Calculations on neutral $\mathrm{Zr_{Sr}}$ in monoclinic ZrAg$_{2}$Sr$_{2}$S$_{5}$ (C2/m, No. 12) (30-atom simulation cell, with respect to the elemental phases) with PET-OMat-S (machine-learned potential) yield a formation energy of 2.25 eV.

Calculations on orthorhombic VBaO$_{3}$Cl (Pnma, No. 62) with DSH yield a calculated widest gap near the Fermi level of 5.368 eV and a calculated gap between filled and empty levels of 5.368 eV.

With HSE, we obtain for monoclinic Ga$_{2}$In$_{2}$Mg$_{7}$(100) surface (C2/m, No. 12) (6.8 Å thick film) (remark: doubtful: it includes the strain energy of another functional's geometry) a surface energy of 0.69 J/m².

With GGA-PBEsol, we obtain for hexagonal Pt$_{3}$Mo (P6$_{3}$/mmc, No. 194) a bulk modulus of 297 GPa.

With SCAN+rVV10, we obtain for a neutral N interstitial in In6NP5 (Pmm2) (24-atom cell, from the pure elements) (remark: doubtful: it includes the strain energy of another functional's geometry) a formation energy of 1.62 eV.

Calculations on Ag substituting for Ni (site 2 of 2) in MgNi4O8 (R-3m) (1 in 8) with HSE (remark: doubtful: the moment doesn't fit the electron count, so bands are partly filled on this k-mesh) yield a calculated widest gap near the Fermi level of 0.551 eV, a calculated gap between filled and empty levels of 0.000 eV, a net spin moment of the cell of 3.5 μB and a largest spin moment on one atom of 1.717 μB.

With TM, we obtain for trigonal Mo$_{3}$V$_{2}$Nb$_{4}$ (P$\bar{3}$m1, No. 164) a density of states within about 0.2 eV of the Fermi level of 1.073 states/eV per atom.

With r²SCAN, we obtain for tetragonal RhLaBN(001) surface (P4/nmm, No. 129) (7.5 Å thick film) a work function of 1.83 eV.

With PBEsol+D3, we obtain for tetragonal Al$_{2}$GaBN$_{4}$ (I$\bar{4}$, No. 82) (remark: doubtful: it includes the strain energy of another functional's geometry) a formation energy of -1.31 eV per atom.

Calculations on tetragonal Pd$_{4}$As(101) surface (P$\bar{4}$2$_{1}$c, No. 114) (7.6 Å thick film) with r²SCAN yield a work function of 4.52 eV.

With GGA-PBEsol, we obtain for rhombohedral TlAsTe$_{2}$(11$\bar{2}$0) surface (R3m, No. 160) (10.4 Å thick film) a surface energy of 0.30 J/m².

Calculations on the (100) surface of Ta2Ge (Pnma) (6.8 Å film) with DFT-LDA yield a density of states within about 0.2 eV of the Fermi level of 0.680 states/eV per atom.

With r²SCAN, we obtain for $\mathrm{In_{Ge}}$ in monoclinic potassium germyl (KGeH$_{3}$) (P2$_{1}$/m, No. 11) (1/6 substitution) a net spin moment of the cell of 1 μB and a largest spin moment on one atom of 0.036 μB.

With r²SCAN, we obtain for Cu3Sc2InO6 (C2/m) a mean electron effective mass of 0.75 electron masses.

With PET-OMAD-S+D3(BJ) (machine-learned potential), we obtain for orthorhombic B$_{5}$P$_{2}$AsSb$_{2}$ (Imm2, No. 44) a volume of 13.9 Å³ per atom.

With DFT-LDA, we obtain for monoclinic Na$_{3}$B$_{20}$ (P2/m, No. 10) a density of states within about 0.4 eV of the Fermi level of 0.092 states/eV per atom.

Calculations on Sc10Ag8SnSi (I4/mmm) with HSE yield a formation energy of -0.34 eV per atom.

Calculations on the (110) surface of MnAl (Pm-3m) (10.3 Å film) with HSE12s yield a calculated band gap of 0.00 eV.

With HSE, we obtain for γ2-Mn5Al8 (R3m) a density of states within about 0.4 eV of the Fermi level of 0.366 states/eV per atom, a spin polarisation near the Fermi level of -23.58 % and a largest spin moment on one atom of 3.659 μB.

With r²SCAN, we obtain for a neutral Cd interstitial in Cd2SnO4 (Pbam) (28-atom cell) a largest shift of a host atom of 0.336 Å.

With r²SCAN, we obtain for Bi substituting for Te (site 2 of 2) in Cd5STe4 (Cm) (1 in 12) a lattice constant a of 7.878 Å, a lattice constant b of 22.70 Å, a lattice constant c of 4.527 Å, a mean distance from the doped site to its 4 nearest neighbours of 2.843 Å and a change in volume per atom of 0.421 %.

Calculations on Cu substituting for Ni in NiGe (P4/nmm) (1 in 16) with HSE yield a density of states within about 0.4 eV of the Fermi level of 0.275 states/eV per atom.

Calculations on Mg-site vanadium in chalcopyrite magnesium germanium phosphide (1/8 substitution) with r²SCAN yield a substitution energy of 1.27 eV.

With PET-MAD-S 1.6 (machine-learned potential), we obtain for tetragonal HgNaRb$_{2}$F$_{6}$ (I4/m, No. 87) a lowest optical phonon at the zone centre (negative if imaginary) of 15.83 cm⁻¹.

Calculations on a (0001) slab of rhombohedral lutetia (Lu$_{2}$O$_{3}$) (R$\bar{3}$c, No. 167) (9.8 Å thick film) with N12 (remark: doubtful: it includes the strain energy of another functional's geometry) yield a surface energy of 1.57 J/m².

With HSE, we obtain for tetragonal B$_{4}$P$_{3}$Sb (I$\bar{4}$2m, No. 121) a calculated band gap of 1.66 eV.

With SG4, we obtain for Zn substituting for Ga (next to 4 Cu, 9 Ga and 1 Sc) in ScCu5Ga7 (Cm) (1 in 14) (remark: doubtful: it includes the strain energy of another functional's geometry) a substitution energy of 0.04 eV.

With WC, we obtain for the (001) surface of TiCuSb (I4/mmm) (13.4 Å film) a work function of 3.77 eV.

With HISS, we obtain for cubic AuNiNb$_{6}$ (Pm$\bar{3}$, No. 200) a density of states within about 0.4 eV of the Fermi level of 0.935 states/eV per atom.

With GGA-PBEsol, we obtain for neutral $\mathrm{V_{Zn}}$ in orthorhombic ZnIrLa (Pnma, No. 62) (24-atom simulation cell, with respect to the elemental phases) a formation energy of 1.55 eV.

Calculations on the (10-10) surface of LiTl2TiCl6 (R-3) (4.0 Å film) with DFT-LDA yield a net magnetic moment of 0.10 μB per atom.

Calculations on a (010) slab of orthorhombic ytterbium(II) bromide (YbBr$_{2}$) (Pnnm, No. 58) (16.9 Å thick film) with HSE yield a surface energy of 0.23 J/m².